Computed values

According to r²SCAN, substitutional Y replacing Hf at the monoclinic HfO2 (-111) twin boundary (substitutional on Hf, 1.8 Å off the boundary plane, supercell charge -1, area per solute 1.32 nm²) (remark: not checked against measurements; no finite-size charge correction; the two grains differ in potential) has a segregation energy from a substitutional site in bulk HfO2 (negative if bound) of -0.28 eV.